Computed values

Crystal & Case & Method & Remark & s-orbital spin population in the atom's PAW sphere [electrons] & p spin population ρ$_p$ inside the atom's PAW sphere [electrons] & on-site d spin population (PAW sphere) [electrons] \\
\hline
am-InGaZnO$_4$ & Zn atom (neighbours O at 1.89, 1.91, 1.91 and 2.47 Å; nearest metal Ga at 2.92 Å; 4.52 Å from the defect) at an O vacancy holding one H (charge 0; as H on metal; the missing O was bonded to 3 In and 1 Zn; nearest metals Zn at 1.8 Å, In at 2.2 Å, In at 2.4 Å, In at 2.6 Å and Zn at 3.0 Å) & LAK on r2SCAN geometries & a learned potential made the glass; it may ionize in a larger cell; this form is never the stable one in HSE06 & 0.002 & 0.009 & 0.011 \\